Simulation summary

RuAl [Pm-3m], Be migration by the vacancy mechanism, on Al's site, paired with a vacancy of Al, rich limits set by the pure elements or spontaneous vacancies, ignoring other compounds by DFT-r2SCAN (remark: this method missed its lab check; an upper bound; the vacancy wasn't relaxed in its final electronic state; diffusion in real samples may be far faster) → diffusion activation energy at the equilibrium vacancy concentration under Ru-rich conditions 5.49 eV, diffusion activation energy at the equilibrium vacancy concentration under Al-rich conditions 6.92 eV
VN [P-6m2], vacancy-mediated migration of manganese, at a V lattice site with a paired V vacancy, rich limits bounded by the pure elements or by spontaneously forming vacancies, no competing compounds included by DFT-r2SCAN (remark: this method missed its lab check; diffusion in real samples may be far faster) → diffusion activation energy at the equilibrium vacancy concentration under V-rich conditions 6.77 eV, diffusion activation energy at the equilibrium vacancy concentration under N-rich conditions 4.07 eV